{"compound": "ErSi (erbium monosilicide)", "space_group": "Cmcm", "method": "revTPSS", "formation energy [eV/atom]": -0.94}
{"compound": "RbAuI3", "space_group": "C2/m", "method": "PBE+D3", "formation energy [eV/atom]": -0.65}
{"compound": "K₂CuGa₃Se₆", "space_group": "C2/c", "method": "DFT-PBE", "formation energy [eV/atom]": -0.81}
{"compound": "RbAg₂SbS₄", "space_group": "P3₂21", "method": "r2SCAN+rVV10, corrected for spin-orbit coupling", "formation energy [eV/atom]": -0.48}